F-terminated m-HfO2(-111) (18.3 F nm⁻²), reaction Hf* + 4 F* + H2(g) → Hf vacancy + HfHF3(g) + HF(g) at a top Hf atom (originally bonded to 6 F; already out on the surface, 6.3 Å from its lattice site), reconstructed surface, 1.31 nm² cell by ωB97M-V//r²SCAN+rVV10 (remark: r2SCAN+rVV10 missed its lab check on which materials etch; the surface has many rebuilt forms, and lower ones may exist; the surface is metastable, as it has a lower form) -> overall reaction energy per atom removed 4.59 eV
β-PbF2 (111) surface, reaction Pb* + 2 F* + 2 H(Me2amd)(g) → Pb vacancy + Pb(Me2amd)2(g) + 2 HF(g) (Me2amd = N,N'-dimethylacetamidinate) at a top Pb atom (originally bonded to 7 F), surface unit cell of 1.35 nm² by RPBE//r²SCAN+rVV10 (remark: r2SCAN+rVV10 missed its lab check on which materials etch; may include a rearrangement of the surface; the vacancy's form may be peculiar to r2SCAN+rVV10) -> overall reaction energy per atom removed 3.91 eV
fluorinated anatase TiO2(101), with 10.3 F per nm², reaction Ti* + 4 F* + 4 HCOOH(g) → Ti vacancy + Ti(HCOO)4(g) + 4 HF(g) at a top Ti atom (originally bonded to 4 O and 2 F), 1.16 nm² cell by r²SCAN+rVV10 (remark: this method missed its lab check on which materials etch) -> overall reaction energy per atom removed 5.10 eV
InF3(01-12) facet, reaction In* + 3 F* + THF(g) → In vacancy + InF3(THF)(g) at a top In atom (originally bonded to 6 F), surface unit cell of 1.17 nm² by HSE06-D3(BJ)//r²SCAN+rVV10 (remark: not checked against measurements) -> overall reaction energy per atom removed 3.57 eV
LaCl3(10-10) facet, reaction La* + 3 Cl* + HNMe2(g) → La vacancy + LaCl2(NMe2)(g) + HCl(g) at a top La atom (originally bonded to 8 Cl), surface unit cell of 1.96 nm² by ωB97M-V//r²SCAN+rVV10 (remark: r2SCAN+rVV10 missed its lab check on which materials etch) -> overall reaction energy per atom removed 6.72 eV
CoF2(110) facet, reaction Co* + 2 F* + CH4(g) → Co vacancy + CoF(CH3)(g) + HF(g) at a top Co atom (originally bonded to 5 F), surface unit cell of 1.25 nm² by RPBE//r²SCAN+rVV10 (remark: r2SCAN+rVV10 missed its lab check on which materials etch; its electronic state is in doubt) -> overall reaction energy per atom removed 3.32 eV
bare bixbyite Y2O3(111), reaction Y* + 3 CH3OH(g) → Y vacancy holding 3 H + Y(OCH3)3(g) at a top Y atom (originally bonded to 5 O), 1.94 nm² cell by RPBE//r²SCAN+rVV10 (remark: r2SCAN+rVV10 missed its lab check on which materials etch) -> overall reaction energy per atom removed 0.94 eV
bulk Fe (Im-3m), etch reaction Fe(s) + 2 HCl(g) + pyridine(g) → FeCl2(py)(g) + H2(g) (py = pyridine) by RPBE//r²SCAN+rVV10 (remark: only r2SCAN+rVV10 has a lab check's verdict) -> overall reaction energy per atom removed -0.53 eV
ZnF2(110), reaction Zn* + 2 F* + PEt3(g) → Zn vacancy + ZnF2(PEt3)(g) at a top Zn atom (originally bonded to 5 F), 1.65 nm² cell by HSE06-D3(BJ)//r²SCAN+rVV10 (remark: not checked against measurements) -> overall reaction energy per atom removed 2.36 eV
β-ZrF4(100) with one added ZrF4 unit, reaction Zr* + 4 F* + 2 SiBr4(g) → ZrF2Br2(g) + 2 SiFBr3(g) at the added Zr atom (originally bonded to 6 F), 1.54 nm² cell by rev-vdW-DF2//r²SCAN+rVV10 (remark: r2SCAN+rVV10 missed its lab check on which materials etch) -> overall reaction energy per atom removed 0.83 eV
ScF3(100), fivefold site, reaction Sc* + 3 F* + en(g) → Sc vacancy + ScF3(en)(g) (en = ethylenediamine) at a top Sc atom (originally bonded to 5 F), surface unit cell of 1.62 nm² by r²SCAN+rVV10 (remark: not checked against measurements; includes a rearrangement of the surface; the vacancy's form may be peculiar to r2SCAN+rVV10) -> overall reaction energy per atom removed 3.21 eV
Ga2O3 (bulk) (C2/m), etch reaction 1/2 Ga2O3(s) + 3 HCl(g) + 2 PEt3(g) → GaCl3(PEt3)2(g) + 1.5 H2O(g) by rev-vdW-DF2//r²SCAN+rVV10 (remark: only r2SCAN+rVV10 has a lab check's verdict) -> overall reaction energy per atom removed -2.37 eV
HfF4(-111) facet, reaction Hf* + 4 F* + C2H6(g) → Hf vacancy + HfF3(C2H5)(g) + HF(g) at a top Hf atom (originally bonded to 6 F), surface unit cell of 1.78 nm² by HSE06-D3(BJ)//r²SCAN+rVV10 (remark: r2SCAN+rVV10 missed its lab check on which materials etch) -> overall reaction energy per atom removed 5.03 eV
bulk AlF3 (R-3c), etch reaction AlF3(s) + 2 H2O(g) → AlF(OH)2(g) + 2 HF(g) by HSE06-D3(BJ)//r²SCAN+rVV10 (remark: only r2SCAN+rVV10 has a lab check's verdict) -> overall reaction energy per atom removed 4.03 eV
CuCl(110) facet, reaction Cu* + Cl* + 2 CNCH3(g) → Cu vacancy + CuCl(CNCH3)2(g) at a top Cu atom (originally bonded to 3 Cl), surface unit cell of 1.60 nm² by ωB97M-V//r²SCAN+rVV10 (remark: not checked against measurements; the whole slab distorted, so it may not be the real surface) -> overall reaction energy per atom removed 0.21 eV
α-PdCl2(110), reaction Pd* + 2 Cl* + 2 CF3COOH(g) → Pd vacancy + Pd(CF3COO)2(g) + 2 HCl(g) at a top Pd atom (originally bonded to 4 Cl), 1.55 nm² cell by r²SCAN+rVV10 (remark: this method missed its lab check on which materials etch) -> overall reaction energy per atom removed 4.89 eV
fluorinated rutile SnO2(110), with 9.3 F per nm², reaction Sn* + 4 F* + DME(g) → Sn vacancy + SnF4(DME)(g) (DME = 1,2-dimethoxyethane) at a top Sn atom (originally bonded to 5 O and 1 F), 1.29 nm² cell by RPBE//r²SCAN+rVV10 (remark: not checked against measurements; sensitive to the slab's thickness) -> overall reaction energy per atom removed 2.07 eV
LaF3(0001) facet, reaction La* + 3 F* + 3 Hacnac(g) → La vacancy + La(acnac)3(g) + 3 HF(g) (acnac = 4-iminopent-2-en-2-olate) at a top La atom (originally bonded to 9 F), surface unit cell of 1.33 nm² by RPBE//r²SCAN+rVV10 (remark: r2SCAN+rVV10 missed its lab check on which materials etch) -> overall reaction energy per atom removed 4.24 eV
CaF2(111), reaction Ca* + 2 F* + H(Me2amd)(g) → Ca vacancy + CaF(Me2amd)(g) + HF(g) (Me2amd = N,N'-dimethylacetamidinate) at a top Ca atom (originally bonded to 7 F), 1.52 nm² cell by RPBE//r²SCAN+rVV10 (remark: r2SCAN+rVV10 missed its lab check on which materials etch) -> overall reaction energy per atom removed 5.13 eV
fluorinated α-Al2O3(0001) with 10.2 F/nm², reaction Al* + 3 F* + 3 NH3(g) → Al vacancy + Al(NH2)3(g) + 3 HF(g) at a top Al atom (originally bonded to 3 F and 3 O), reconstructed surface, 1.37 nm² cell by r²SCAN+rVV10 (remark: this method missed its lab check on which materials etch; the surface has many rebuilt forms, and lower ones may exist) -> overall reaction energy per atom removed 7.86 eV
fluorinated (111) facet of bixbyite In2O3 carrying 3.4 F per square nanometre, reaction In* + 3 F* + N2H4(g) → In vacancy + InF3(N2H4)(g) at a top In atom (originally bonded to 3 O and 3 F), surface unit cell of 1.78 nm² by HSE06-D3(BJ)//r²SCAN+rVV10 (remark: not checked against measurements) -> overall reaction energy per atom removed 4.64 eV
AgCl(100) facet, reaction Ag* + Cl* + PMe3(g) → Ag vacancy + AgCl(PMe3)(g) at a top Ag atom (originally bonded to 4 Cl), surface unit cell of 1.81 nm² by ωB97M-V//r²SCAN+rVV10 (remark: not checked against measurements; the whole slab distorted, so it may not be the real surface) -> overall reaction energy per atom removed 1.34 eV
SnF4 (bulk) (I4/mmm), etch reaction SnF4(s) + 3 H(Me2amd)(g) → SnF(Me2amd)3(g) + 3 HF(g) (Me2amd = N,N'-dimethylacetamidinate) by RPBE//r²SCAN+rVV10 (remark: only r2SCAN+rVV10 has a lab check's verdict) -> overall reaction energy per atom removed 1.19 eV
β-ZrF4 (100) surface, reaction Zr* + 4 F* + NMe3(g) → Zr vacancy + ZrF4(NMe3)(g) at a top Zr atom (originally bonded to 6 F), surface unit cell of 1.54 nm² by ωB97M-V//r²SCAN+rVV10 (remark: not checked against measurements) -> overall reaction energy per atom removed 2.27 eV
GaF3 (bulk) (R-3c), etch reaction GaF3(s) + 3 Htfac(g) → Ga(tfac)3(g) + 3 HF(g) (tfac = trifluoroacetylacetonate) by HSE06-D3(BJ)//r²SCAN+rVV10 (remark: only r2SCAN+rVV10 has a lab check's verdict) -> overall reaction energy per atom removed 1.26 eV
YF3 (bulk) (Pnma), etch reaction YF3(s) + 2 CH3OH(g) → YF(OCH3)2(g) + 2 HF(g) by r²SCAN+rVV10 -> overall reaction energy per atom removed 5.97 eV
NiCl2(10-14) with one added NiCl2 unit, reaction Ni* + 2 Cl* + HBr(g) → NiClBr(g) + HCl(g) at the added Ni atom (originally bonded to 4 Cl), 1.44 nm² cell by RPBE//r²SCAN+rVV10 (remark: r2SCAN+rVV10 missed its lab check on which materials etch; its electronic state is in doubt) -> overall reaction energy per atom removed 0.05 eV
bulk CuBr (F-43m), etch reaction CuBr(s) + HCl(g) → CuCl(g) + HBr(g) by HSE06-D3(BJ)//r²SCAN+rVV10 (remark: only r2SCAN+rVV10 has a lab check's verdict) -> overall reaction energy per atom removed 2.90 eV
SrF2 (bulk) (Fm-3m), etch reaction SrF2(s) + 2 pyridine(g) → SrF2(py)2(g) (py = pyridine) by r²SCAN+rVV10 -> overall reaction energy per atom removed 2.82 eV
CoCl2(10-14) surface with one added formula unit of CoCl2, reaction Co* + 2 Cl* + 2 N2H4(g) → CoCl2(N2H4)2(g) at the added Co atom (originally bonded to 4 Cl), surface unit cell of 1.49 nm² by RPBE//r²SCAN+rVV10 (remark: not checked against measurements; another spin state is close in energy; its electronic state is in doubt) -> overall reaction energy per atom removed -1.39 eV
MgF2(110) facet, reaction Mg* + 2 F* + THF(g) → Mg vacancy + MgF2(THF)(g) at a top Mg atom (originally bonded to 5 F), surface unit cell of 1.58 nm² by RPBE//r²SCAN+rVV10 (remark: not checked against measurements) -> overall reaction energy per atom removed 3.41 eV
bulk FeF3 (R-3c), etch reaction FeF3(s) + 2 Hacac(g) → FeF(acac)2(g) + 2 HF(g) by RPBE//r²SCAN+rVV10 (remark: only r2SCAN+rVV10 has a lab check's verdict) -> overall reaction energy per atom removed 0.67 eV